* Si, F–C complex (F_i–C_i), charge 0, spin 1/2, about Cs symmetry, nucleus: F with 1 Si at 1.66 Å, part of the defect, 2.7 Å from the atom with the most spin: HSE06 hybrid DFT (remark: sensitive to the k-mesh) Voronoi atomic spin population ρ -0.001 electrons, net p-electron spin within the atom's projector augmented-wave sphere -0.001 electrons